We ran DFT-r2SCAN on AgPt$_{4}$La (space group F$\bar{4}$3m) and found that its formation energy is -0.79 eV/atom.
We ran optB88-vdW on Al$_{3}$In$_{3}$N$_{5}$Sb (space group Cm) (remark: doubtful: it includes the strain energy of another functional's geometry) and found that its formation energy is -0.48 eV/atom.
We ran DFT-r2SCAN on SrAg3Ga2 (space group P6/mmm) and found that its formation energy is -0.23 eV/atom.
We ran r2SCAN+D3(BJ)-ATM+SOC on Rb$_{2}$SCl$_{4}$IBr (space group I4mm) and found that its formation energy is -1.18 eV/atom.
When CdSnSeTe (space group P4mm) is calculated with DFT (LDA) (remark: doubtful: it includes the strain energy of another functional's geometry), the formation energy is -0.33 eV/atom.
We ran DFT-PBEsol on In$_{2}$CdSiAs$_{3}$P (space group Cm) and found that its formation energy is -0.16 eV/atom.
We ran DFT-HSE06 on MoW$_{2}$ (space group Fmmm) (remark: doubtful: it includes the strain energy of another functional's geometry) and found that its formation energy is 0.00 eV/atom.
We ran DFT (LDA) on Al$_{3}$W$_{8}$C (space group P422) (remark: doubtful: it includes the strain energy of another functional's geometry) and found that its formation energy is 0.30 eV/atom.
We ran DFT (LDA) on MgCaSrAsP (space group Cmc2$_{1}$) and found that its formation energy is -1.15 eV/atom.
When AgCu₂Te₄V (space group P4̄2m) is calculated with DFT-PBEsol, the formation energy is -0.17 eV/atom.
When Y2CuIn (space group Fm-3m) is calculated with WC, the formation energy is -0.37 eV/atom.
We ran DFT-r2SCAN on O₆PRa₂Y (space group Fm3̄m) and found that its formation energy is -2.90 eV/atom.
When Mn$_{2}$TiS$_{6}$ (space group P$\bar{3}$m1) is calculated with r2SCAN+rVV10, the formation energy is -1.13 eV/atom.
We ran PET-MAD-S 1.6 (machine-learned potential) on PdMo$_{2}$Hf$_{3}$ (space group P4/mmm) and found that its formation energy is -0.30 eV/atom.
When SrRuIrGa2 (space group I-4m2) is calculated with r2SCAN+SOC, the formation energy is -0.45 eV/atom.
We ran MACE-MPA-0 (machine-learned potential) on Ba2Sr2CuPdO4Se2 (space group I-4m2) and found that its formation energy is -1.80 eV/atom.